Simulation summary

Calculations on a neutral vacancy on the B sublattice (VB) in Li<sub>2</sub>BF<sub>5</sub> (I4<sub>1</sub>/amd) (simulation box of 32 atoms) with r²SCAN (remark: doubtful: the cell, or its vacuum, may be too small for this result) yield an average outward breathing displacement of the defect's nearest neighbours of 0.419 Å and a maximum host-atom displacement of 0.499 Å.
Calculations on a neutral vacancy on the Mg sublattice (VMg) (site 2 of 2) in Mg<sub>2</sub>HfSnO<sub>6</sub> (R3) (simulation box of 40 atoms) with HSE yield an average outward breathing displacement of the defect's nearest neighbours of 0.212 Å and a maximum host-atom displacement of 0.287 Å.
With r²SCAN, we obtain for neutral Ti on the Au site (TiAu) in Ti<sub>3</sub>Ru<sub>2</sub>Au (P4/mmm) (simulation box of 24 atoms) an average outward breathing displacement of the defect's nearest neighbours of -0.010 Å and a maximum host-atom displacement of 0.043 Å.
Calculations on a neutral vacancy on the Nd sublattice (VNd) in NdIrSi<sub>3</sub> (I4mm) (simulation box of 25 atoms) with GGA-PBEsol yield an average outward breathing displacement of the defect's nearest neighbours of -0.031 Å and a maximum host-atom displacement of 0.072 Å.
Calculations on a neutral vacancy on the Te sublattice (VTe) in ordered HfSe<sub>1.5</sub>Te<sub>0.5</sub> (Pm) (simulation box of 24 atoms) with r2SCAN+D3(BJ) yield an average outward breathing displacement of the defect's nearest neighbours of 0.336 Å and a maximum host-atom displacement of 0.356 Å.
Calculations on a neutral Cu vacancy in CuI3 (P-1) (32-atom cell) with r²SCAN yield an average outward breathing displacement of the defect's nearest neighbours of -0.019 Å and a maximum host-atom displacement of 0.458 Å.
Calculations on a neutral vacancy on the Sn sublattice (VSn) in wurtz-kesterite Li<sub>2</sub>CoSnS<sub>4</sub> (simulation box of 32 atoms) with HSE yield an average outward breathing displacement of the defect's nearest neighbours of 0.226 Å and a maximum host-atom displacement of 0.295 Å.
Calculations on a neutral vacancy on the O sublattice (VO) (site 3 of 3) in LiBa<sub>5</sub>Nb<sub>4</sub>O<sub>15</sub> (R-3m) (simulation box of 25 atoms) with r²SCAN yield an average outward breathing displacement of the defect's nearest neighbours of 0.056 Å and a maximum host-atom displacement of 0.123 Å.
With r²SCAN, we obtain for neutral Ga on the Fe site (GaFe) in Mn<sub>6</sub>FeGaN<sub>2</sub> (Fm-3m) (simulation box of 40 atoms) an average outward breathing displacement of the defect's nearest neighbours of 0.040 Å and a maximum host-atom displacement of 0.040 Å.
With r²SCAN, we obtain for a neutral vacancy on the P sublattice (VP) (site 4 of 5) in ordered In<sub>0.75</sub>Al<sub>0.25</sub>P<sub>0.625</sub>Sb<sub>0.375</sub> (Pm) (simulation box of 32 atoms) an average outward breathing displacement of the defect's nearest neighbours of -0.168 Å and a maximum host-atom displacement of 0.585 Å.
With r²SCAN, we obtain for a neutral C vacancy (next to 6 Ti) in Hf2Ti3Al2C3 (R-3m) (40-atom cell) an average outward breathing displacement of the defect's nearest neighbours of 0.088 Å and a maximum host-atom displacement of 0.091 Å.
With r²SCAN, we obtain for a neutral Ru vacancy (site 2 of 3) in WRu5Al4 (P4/mmm) (40-atom cell) an average outward breathing displacement of the defect's nearest neighbours of -0.059 Å and a maximum host-atom displacement of 0.114 Å.
Calculations on a neutral vacancy on the F sublattice (VF) (site 3 of 3) in MgMoF<sub>5</sub> (C2/c) (simulation box of 28 atoms) with r²SCAN (remark: not the ground state) yield an average outward breathing displacement of the defect's nearest neighbours of -0.042 Å and a maximum host-atom displacement of 0.274 Å.
Calculations on neutral Pt on the Pd site (PtPd) in PtPdAgGa (P4mm) (simulation box of 32 atoms) with r²SCAN yield an average outward breathing displacement of the defect's nearest neighbours of 0.004 Å and a maximum host-atom displacement of 0.042 Å.
With r²SCAN, we obtain for a neutral vacancy on the Pt sublattice (VPt) in Mo<sub>6</sub>PtAg (Pm-3) (simulation box of 32 atoms) an average outward breathing displacement of the defect's nearest neighbours of -0.074 Å and a maximum host-atom displacement of 0.074 Å.
Calculations on a neutral vacancy on the Rb sublattice (VRb) in ordered Rb<sub>0.5</sub>Li<sub>0.5</sub>Cl (Cmcm) (simulation box of 48 atoms) with r²SCAN yield an average outward breathing displacement of the defect's nearest neighbours of 0.047 Å and a maximum host-atom displacement of 0.267 Å.